## InS (No. 12)
PBE+D3(BJ) results
unit cell dimension a: 11.67 Å
cell parameter along the b axis: 3.969 Å
length of lattice vector c: 4.243 Å
mass density: 5.316 g/cm³
average nearest-neighbor distance: 2.550 Å
cell angle beta (conventional cell): 111.0 °
measured: InS (Pnnm): density = 5.18 g/cm³

## MgFeF4 (No. 65), (100) surface, 10.0 Å thick
PBEsol results
average nearest-neighbor distance: 1.976 Å
height difference between the highest and lowest nuclei in the film: 9.216 Å
shortest interatomic contact: 1.880 Å

## Mn3O4 (I41/amd), neutral Mn vacancy (site 1 of 2), 28-atom cell
r²SCAN+rVV10 results
remark: not the ground state
net magnetic moment of the simulation cell (spin only): 45 μ_B
maximum spin magnetic moment on a single atom: 3.952 μ_B

## Ti3Si3N8 (No. 174), boron-for-silicon substitution, 1/9 substitution
PBE results
unit cell dimension a: 8.039 Å
length of lattice vector c: 3.032 Å
average of the 4 shortest interatomic distances from the doping site: 1.632 Å
volumetric strain based on volume per atom: -1.598 %

## Cs2MnH3F3 (No. 42)
PBE results
volume per atom: 21.1 A^3/atom

## GaAl2 (No. 15)
PBEsol results
theoretical energy band gap: 0.00 eV

## HfSnO4 (No. 65), (100) surface, 13.6 Å thick
r²SCAN results
VBM depth below vacuum: 7.78 eV

## InGaSe2 (P-3m1)
LDA results
remark: without LO-TO splitting
highest Γ-point phonon frequency: 272 cm-1

## Mg5ZnO6 (C2/m), (100) surface, 19.0 Å film
PBEsol results
average nearest-neighbor distance: 2.100 Å
height difference between the highest and lowest nuclei in the film: 17.00 Å
shortest interatomic contact: 2.081 Å

## Al2CS (R-3m), neutral C vacancy, 28-atom cell
PBEsol results
mean radial displacement of the defect's first coordination shell (positive outward): 0.135 Å
maximum displacement of a host atom from its unrelaxed position: 0.135 Å

## Ti2CN (No. 12), (010) surface, 4.5 Å thick
PBE results
electron work function: 3.37 eV

## WMo (Cmmm), (010) surface, 4.4 Å film
rev-vdW-DF2 results
electron work function: 4.68 eV

## rock-salt ZrN (No. 225), (001) surface, 11.5 Å thick
PBE results
average nearest-neighbor distance: 2.248 Å
height difference between the highest and lowest nuclei in the film: 9.297 Å
shortest interatomic contact: 2.180 Å

## TiSn3S7Se (P3m1), In substituting for Sn (site 3 of 3), 1 in 9
PBE+D3(BJ) results
unit cell dimension a: 3.627 Å
length of lattice vector c: 22.78 Å
average of the 6 shortest interatomic distances from the doping site: 2.608 Å
volumetric strain based on volume per atom: -1.788 %

## perovskite BaZrS3 (Pnma), (001) surface, 10.5 Å film
AM05 results
remark: doubtful: a label or description may not fit the structure that was computed
VBM depth below vacuum: 5.58 eV

## Ag2Cd (No. 71), (010) surface, 8.3 Å thick
vdW-DF-cx results
D(E) averaged from about 0.2 eV below to about 0.2 eV above EF: 0.359 states/eV per atom

## ferroelectric LiNbO3, neutral niobium on the lithium site, 40 atoms/cell
PBE results
net magnetic moment of the simulation cell (spin only): 2 μ_B

## TiWAl6 (P4/mmm)
PBEsol results
D(E) averaged from about 0.4 eV below to about 0.4 eV above EF: 0.364 states/eV per atom

## ordered CdS0.5Se0.5 (No. 156), (11-20) surface, 8.4 Å thick
HSE06@PBE results
VBM depth below vacuum: 6.58 eV

## Ca2BiNbO6 (No. 38), lanthanum-for-calcium substitution, 1/8 substitution
r²SCAN results
net magnetic moment of the simulation cell (spin only): 1 μ_B
maximum spin magnetic moment on a single atom: 0.078 μ_B

## CoFe (No. 221), (110) surface, 6.0 Å thick
LDA results
remark: doubtful: it includes the strain energy of another functional's geometry
surface energy per unit area: 3.14 J/m2

## SnGe2Se2Te (P3m1)
PET-OMAD-S (machine-learned potential) results
stiffness matrix element C44: 29.58 GPa
Poisson's ratio (Hill): 0.282
isotropic aggregate VP: 3.347 km/s
speed of sound (shear waves, polycrystal): 1.845 km/s
elastic-constant Debye temperature TD: 210.1 K

## ordered Sn0.75Ge0.25O2 (No. 71), arsenic-for-oxygen substitution (site 3 of 3), 1/16 substitution
SevenNet-l3i5 (machine-learned potential) results
energy of substitution: 5.56 eV

## Ca4ZnO5 (No. 87), (110) surface, 5.3 Å thick
RPBE results
remark: doubtful: it includes the strain energy of another functional's geometry
surface energy per unit area: 1.15 J/m2